Simulation summary

compound & symmetry & case & theory & remark & result \\
\hline
S_O near the interface of monolayer MoS$_{2}$ capped with amorphous HfO$_{2}$ & - & 5.5 Å from interface 2 in a-HfO$_{2}$, coordinated by 3 Hf & HISS & one site in one model; not converged with the cell's size; its depth differs with its charge; the same calculation in HSE06 missed its lab check & thermodynamic charge transition level ε(+4/+2) relative to the valence band maximum of monolayer MoS$_{2}$ 1.47 eV; thermodynamic charge transition level ε(+2/0) relative to the valence band maximum of monolayer MoS$_{2}$ 1.92 eV \\
CH$_{3}$CH$_{2}$OH* + O* → CH$_{3}$CH$_{2}$O* + OH* on Ru(0001) (9.8 O/nm² precoverage) & - & A = 1.02 nm² & RPBE//rev-vdW-DF2 & not checked against measurements & energy of reaction with all species adsorbed separately 0.38 eV \\
SiO$_{2}$ & P4$_{2}$/mnm & rutile-type, [100] uniaxial tension, all other stress components relaxed & r²SCAN & past the first instability in r2SCAN & transverse strain ε_[010] under an applied tensile strain of 12.5% -2.5 %; transverse strain ε_[010] under an applied tensile strain of 15% -2.4 %; transverse strain ε_[010] under an applied tensile strain of 17.5% -2.3 %; transverse strain ε_[010] under an applied tensile strain of 20% -2.0 %; transverse strain ε_[010] under an applied tensile strain of 22.5% -1.7 %; transverse strain ε_[010] under an applied tensile strain of 25% -1.3 % \\
clean Cu(111) & - & Ti atom (bonded to 4 O) of intact adsorbed Ti(OiPr)4, at a coverage of 0.67/nm² & RPBE ΔSCF on r2SCAN+rVV10 geometries & its lab check passed, but had no case like this; its calibration, in a metal, may not carry over; less sure for a transition metal in a compound & binding energy of the Ti 2p3/2 photoemission line (zero at the Fermi level, calibrated using one measured line) 456.25 eV \\
clean (100) surface of germanium with p(2×2) ordering of buckled dimers & - & C atom (bonded to 3 H and C; one of 2 alike) of intact adsorbed acetylacetone (enol), at a coverage of 0.78/nm² & r2SCAN ΔSCF on r2SCAN+rVV10 geometries & not checked against measurements & core-level shift of C 1s with respect to the C bonded to 3 H and C in gaseous acetylacetone, averaged over 2 such atoms -1.55 eV; initial-state part of the C 1s shift (relative to C bonded to 3 H and C in gaseous Hacac, a mean over 2 such atoms) 0.02 eV; final-state (screening) part of the C 1s shift (relative to C bonded to 3 H and C in gaseous Hacac, a mean over 2 such atoms) -1.57 eV \\
CH2C(O)CHCO adsorbed on Pt(111) & - & - & r2SCAN+rVV10//rev-vdW-DF2 & the same calculation in rev-vdW-DF2 missed its lab check & reaction energy to form it from the gases CH$_{4}$, H$_{2}$O and H$_{2}$ 5.07 eV \\
reaction Hf(MeCp)* → Hf* + (MeCp)* on Hf/N-terminated HfN(100) & - & - & optB88-vdW//rev-vdW-DF2 & this method puts whole depositions too far uphill & energy of reaction with all species adsorbed separately 1.07 eV \\
reaction SiH2I2* → SiHI2* + H* on Si-terminated IrSi(011) (axes b < a < c) precovered with 4.4 PF3 per nm² & - & A = 1.57 nm² & RPBE//rev-vdW-DF2 & an adsorbed state may be short-lived; the barrier may be too low, as DFT didn't follow the whole path & reverse activation barrier from the separately adsorbed products 1.04 eV \\